Computed values

compound; symmetry; system; theory; remark; result
indium gallium oxide (amorphous, 1 In per 5 Ga); -; "Ga atom (neighbours O at 1.91, 1.96, 1.98 and 2.05 Å; H at 1.58 Å; nearest metal Ga at 2.91 Å; 1.58 Å from the defect) at an O vacancy with one H 2.2 Å away (charge -1; as H on metal; the missing O was bonded to 3 Ga; the metals nearest to the vacant site are Ga at 1.5 Å, Ga at 1.6 Å, Ga at 2.2 Å, In at 3.2 Å and Ga at 3.4 Å)"; HSE06 ΔSCF on r2SCAN geometries; "not checked against measurements; a learned potential made the glass; metals trap two of the electrons, and in HSE06 such forms are almost never as stable as charge +1; without the cell's charged background, about 0.2 eV higher per unit of positive charge"; core-level Ga 2p binding-energy shift (relative to its element's mean in the defect-free film) -0.29 eV
non-crystalline In–Ga–Zn oxide with [In]:[Ga]:[Zn] = 1:4:1; -; "Ga atom (bonded to 5 O; 2.59 Å from the defect) at interstitial H (charge -1; as a hydroxyl; nearest metals Ga at 2.4 Å, Ga at 2.5 Å, Ga at 2.6 Å, Ga at 3.0 Å and In at 3.1 Å)"; DFT (r2SCAN); "such values missed their lab check; a learned potential made the glass; metals trap two of the electrons, and in HSE06 such forms are almost never as stable as charge +1"; "quadrupole coupling C_Q of ⁷¹Ga 27.6 MHz; field-gradient asymmetry η 0.44"
gallium aluminum arsenide Ga7AlAs8; F-43m; zirconium atom occupying an aluminum lattice site, an ordered alloy; DFT (r2SCAN); -; "distance from the Zr atom to its nearest neighbour, As (charge +1) 2.60 Å; displacement of the Zr atom from the lattice site (charge +1) 0.12 Å; distance from the Zr atom to its nearest neighbour, As (charge 0) 2.60 Å; displacement of the Zr atom from the lattice site (charge 0) 0.05 Å"
NbSi2 (niobium disilicide); P6222; C40 structure, in shear on (0001) along [01-10], other stresses relaxed; DFT (r2SCAN); -; "strain normal to the plane (at 1.4% shear strain) 0.0 %; strain normal to the plane (at 3.5% shear strain) 0.1 %; strain normal to the plane (at 7% shear strain) 0.2 %; strain normal to the plane (at 10.5% shear strain) 0.5 %; strain normal to the plane (at 14% shear strain) 1.0 %; strain normal to the plane (at 17.5% shear strain) 1.6 %"
reactant complex of the gas-phase oxidative addition Ir(Me-amd)(CO) + CH3CH2I → Ir(Me-amd)(C2H5)I(CO); -; "singlet; Me-amd: N,N'-dimethylacetamidinate"; PW6B95-D3(BJ)//ωB97X-D3(BJ); not checked against measurements; enthalpy at 298 K relative to the separated reactants -134.8 kJ/mol
hydroxylated bixbyite In2O3(111) (3.4 bridging OH per nm²) with adsorbed BF3; -; coverage 0.56 per nm², intact; r2SCAN+rVV10; -; "deformation energy of the surface 0.47 eV; deformation energy of the adsorbate 2.17 eV; interaction energy of the deformed adsorbate and surface -4.87 eV; nonlocal dispersion term of the adsorption energy -0.25 eV; zero-point energy change on adsorption 0.02 eV; highest harmonic wavenumber of the adsorbate 1164 cm-1"
amorphous In-Zn oxide (In:Zn = 1:2); -; O atom (bonded to 2 In and 2 Zn at 1.93 to 2.23 Å) (the higher in coupling of 2 such), defect-free, quenched sample 7; r2SCAN with semicore states; "such values missed their lab check; a learned potential made the glass; the sign means little, as η is near 1"; quadrupole coupling C_Q of ¹⁷O 3.06 MHz
GaSb (gallium(III) antimonide); F-43m; in biaxial tension in (100), equal strains in the plane, free along its normal; DFT (r2SCAN); -; "mean in-plane true stress (at 12% biaxial strain) 6.71 GPa; mean in-plane true stress (at 14% biaxial strain) 7.09 GPa; mean in-plane true stress (at 16% biaxial strain) 7.25 GPa; mean in-plane true stress (at 18% biaxial strain) 7.21 GPa; mean in-plane true stress (at 20% biaxial strain) 5.92 GPa"
rhombohedral perovskite lanthanum aluminum oxide; -; gold interstitial, in the growth that favours it most, with chemical potentials relative to the elements of 0 eV for Au; r2SCAN with HSE06 band edges; "a lower state may be missing; not checked against measurements"; "formation energy with Fermi level at valence band top (charge +2) 4.56 eV; formation energy with Fermi level at valence band top (charge +1) 6.75 eV; formation energy with Fermi level at valence band top (charge 0) 11.05 eV; formation energy with Fermi level in mid gap 9.41 eV"
2H-WSe2; P63/mmc; O on Se's site next to a vacancy of Se, 2H polytype, at the measured lattice, charge -1, Cs but nearly C3v symmetry, local vibrational mode: the 2nd highest of 3; DFT (r2SCAN); -; "harmonic wavenumber 493 cm-1; harmonic wavenumber (¹⁸O in place of ¹⁶O at the defect's O) 466 cm-1"
aqueous cleavage of the Si-N bond of SiCl(OH)2-NHSiH3 (a cluster model of nitride with leftover Cl) by F⁻ with NH4⁺; -; 3 further explicit waters, etchant at 1 mol/L, its parts already together, associative path; LC-ωPBE-D3(BJ)/SMD//B3LYP-D4; "this method missed its lab check; the change with temperature is unreliable; ωB97M-V's Si-N barriers are far below those from measured etch rates"; log10 of the Eyring rate per bond in s⁻¹ (80 °C, 1 mol/L of preassociated etchant) 3.2
substrate-free Hf0.5Zr0.5O2 film 6 cation layers thick, cut parallel to the (100) plane of the non-polar Pbcn crystal; -; indexed on a 4.9 × 5.7 × 5.2 Å cell, Hf and Zr in alternate planes, with 1 × (O replaced by NH) on each face per 30 Å² cell; one-shot HSE06 on r2SCAN+rVV10 orbitals and geometries; "not checked against measurements; it may have no barrier to the lower form; sensitive to the arrangement of H; only metastable; the k-mesh can miss a band edge"; electron affinity (from the bulk band edge, mean of both faces) 1.15 eV
reaction Al(EtCp)Cl2* → Al(EtCp)Cl* + Cl* on Al-terminated NiAl(100); -; -; RPBE//rev-vdW-DF2; -; energy of the transition state relative to the gas-phase reactant -1.21 eV
β-ZrF4(100) with one added ZrF4 unit; -; ligand transfer F* + SiCl3(CH3) → Cl* + SiFCl2(CH3), which hands Cl to the added Zr atom (originally bonded to 6 F), 1.54 nm² cell; ωB97M-V//r2SCAN+rVV10; r2SCAN+rVV10 missed its lab check on barriers; "activation barrier (from the adsorbed state) 0.63 eV; transition-state energy (relative to the separated reactants) 0.09 eV; reverse barrier (from the adsorbed products) 0.87 eV; overall barrier (largest rise from any state to a later one, desorption included) 0.76 eV"
amorphous Ga-Zn oxide (Ga:Zn = 2:1); -; "Ga atom (bonded to 5 O; to 4 O without the defect; 2.53 Å from the defect) at an O vacancy with one H 4.1 Å away (charge -1; as H on metal; the missing O was bonded to 2 Ga and 1 Zn; the metals nearest to the vacant site are Zn at 1.3 Å, Ga at 1.4 Å, Ga at 2.5 Å, Ga at 3.3 Å and Ga at 3.7 Å)"; HSE06 on r2SCAN geometries; "such values missed their lab check; a learned potential made the glass; metals trap two of the electrons; includes a lasting rearrangement of the glass"; quadrupole coupling C_Q of ⁷¹Ga 7.1 MHz
Zn/Si co-doped zinc-blende Al0.67Sc0.33N (4.17% Zn and 4.17% Si, as fractions of cation sites); -; stress-free, one quasi-random Al28Sc16Si2Zn2N48 cell; r2SCAN+rVV10; -; "mean Bader charge of Al 2.48 e; mean Bader charge of Sc 1.86 e; mean Bader charge of Zn 1.05 e; mean Bader charge of Si 3.12 e; mean Bader charge of N -2.24 e"
initially bare W(110), then modified (added Cl: 7.1 per nm²); -; recoil ejection of W from the surface, kick along the outward normal to the W atom, which has 10 W-W and 2 W-Cl bonds to the surface and lies 1.93 Å below the highest atom, 0.85 nm² cell at 0 K, one trajectory after a recoil of 13.18 eV; r2SCAN molecular dynamics; -; "gain in potential energy (at 157.51 fs) 10.20 eV; gain in potential energy (at 202.17 fs) 9.92 eV; gain in potential energy (at 260.22 fs) 10.71 eV; gain in potential energy (at 367.31 fs) 10.20 eV"
OsAl; Pm-3m; W migration by the vacancy mechanism, on Al's site, paired with a vacancy of Al, rich limits set by the pure elements or spontaneous vacancies, ignoring other compounds; RPBE on r2SCAN geometries; "the same calculation in r2SCAN missed its lab check; diffusion in real samples may be far faster"; "activation energy of diffusion with equilibrium vacancies (Os-rich) 7.15 eV; activation energy of diffusion with equilibrium vacancies (Al-rich) 7.88 eV"
one oxygen atom introduced into the amorphous Ru50Ti50 structure; -; in one cell, at the most stable site, with nearby atoms Ti 1.94, Ti 1.95, Ti 1.97, Ti 1.98 Å away, without zero-point energy; DFT (r2SCAN); "not checked against measurements; a learned potential made the glass"; solution energy at the most stable site (per atom, from triplet O2 gas) -4.63 eV
alpha-quartz silicon dioxide; P3221; iridium interstitial, charge +2, spin 1/2, about C1 symmetry, nucleus: Si with 4 O at 1.58 to 1.68 Å, 2.94 Å from the atom with the most spin; r2SCAN on HSE06 geometries; the isotropic part lacks core polarization; "isotropic ²⁹Si hyperfine coupling a 3.39 MHz; axial ²⁹Si hyperfine coupling b (A∥ = a + 2b) 0.48 MHz"
AlAs; F-43m; O on As's site at the As core of the 90° Shockley partial, Burgers vector 1/6⟨112⟩, line along ⟨110⟩, glide plane (111), core structure: glide set, with the double-period reconstruction, one defect per 16.1 Å of line; dielectric-dependent r2SCAN hybrid on r2SCAN geometries; "the same calculation in r2SCAN missed its lab check in Si; includes the potential of a charged line, which depends on the cell"; binding energy to the dislocation (positive if they attract, Fermi level at mid-gap, charge -1 at the core and +1 in the bulk) 2.64 eV
the reactant complex of the gas-phase protolysis In(OH)F2 + H2O → In(OH)2F + HF; -; singlet; PW6B95-D3(BJ)//ωB97X-D3(BJ); not checked against measurements; enthalpy at 298 K relative to the separated reactants -82.0 kJ/mol
the reaction Ti(CH3CH(CH3)O)4* → Ti(CH3CH(CH3)O)3* + CH3CH(CH3)O* on Si-terminated C54-TiSi2(111); -; -; harmonic transition-state theory on rev-vdW-DF2; this method missed its lab check on barriers; "log10 of the forward rate constant in s⁻¹ (200 °C) -2.2; log10 of the forward rate constant in s⁻¹ (300 °C) 0.3; log10 of the forward rate constant in s⁻¹ (400 °C) 2.2"
CH2CHCHCH2-precovered Ru(0001) (2.0 CH2CHCHCH2 per nm²) with adsorbed NH2NH; -; 1.02 nm² cell; rev-vdW-DF2; -; "shortest bond from adsorbate N to surface Ru 2.12 Å; N-H bond length within the adsorbate 1.03 Å; N-N bond length within the adsorbate 1.45 Å"